First-principles data

C dangling bond (backed by three C, a C on a Si site of the top layer) with P in place of the C near the interface of SiO2 on the polar faces of 4H-SiC (model 4), 4H-SiC(0001) Si-face/SiO2, interface no. 1, 1.1 Å on the semiconductor side by DFT (r2SCAN) (remark: one site in one model; shallow levels aren't counted) -> stable charge with the Fermi level at the VBM of 4H-SiC 1 e, stable charge with the Fermi level at the CBM of 4H-SiC 0.00 e